Computed values

We ran RPBE//r2SCAN+rVV10 on the etch step (*Si)(*SiH)2SiH + H2O2(g) → (*Si)(*SiH)2Si(OH) + H2O(g) (H2O2 replacing H) on H-terminated Si(110) (one H per surface Si atom) (periodic slab with a lateral area of 1.25 nm²) (remark: not checked against measurements) and found that its adsorption energy E$_{ads}$ before reaction (negative = exothermic) is 0.08 eV and its net energy change from isolated reactants to isolated products is -3.86 eV.
We ran ωB97M-V/SMD//B3LYP-D4 on the aqueous cleavage of the Si-N bond of Si(OH)3-NHSiH3 (a cluster model of silicon nitride) by HF2⁻ (2 further explicit waters, etchant at 1 mol/L, associative path) (remark: this method missed its lab check) and found that its ΔE$_{elec}$ of the reactant complex vs. separated reactants is -50.7 kJ/mol, its electronic energy ΔE of the first TS (formation of the silicon-fluorine bond) with the isolated reactants as zero is -21.0 kJ/mol, its electronic energy of INT1 (adduct) relative to the isolated reactants is -40.6 kJ/mol, its ΔE(TS2, 2 H transfers) relative to separated reactants is -5.1 kJ/mol, its electronic energy of the second intermediate (adduct) relative to the isolated reactants is -74.1 kJ/mol and its third-step (Si–N bond scission) transition-state electronic energy relative to the reactants at infinite separation is -62.7 kJ/mol.
When a substitutional Al impurity at the Ge site adjacent to a substitutional Al impurity at the Ge site in argutite (germanium oxide) (charge -1, spin 1/2, about Cs symmetry, nucleus: O with 2 Ge at 1.86 to 1.87 Å and 1 Al at 1.87 Å, 2.65 Å from the atom with the most spin, mean of 2 alike) is calculated with DFT-HSE06, the Fermi contact hyperfine coupling a$_{iso}$ of ¹⁷O is -3.20 MHz, the ¹⁷O anisotropic hfi parameter (A∥ − a)/2 is -4.48 MHz, the oxygen-17 quadrupole coupling constant (QCC) is 6.35 MHz, the nuclear quadrupole coupling asymmetry η is 0.72, the Voronoi spin population of the atom is 0.023 electrons and the s-orbital spin population in the atom's PAW sphere is 0.001 electrons.
We ran binary-encounter-Bethe (BEB) theory on G0W0 levels//ωB97X-D3(BJ) on gaseous CH2FCH2F (name: 1,2-difluoroethane) (remark: not checked against measurements) and found that its incident electron energy at maximum ionization cross section is 99 eV.